Computed values

We ran r2SCAN on Sr₂HfS₄ in Pbca and found that its net magnetization is 0.00 μB/atom.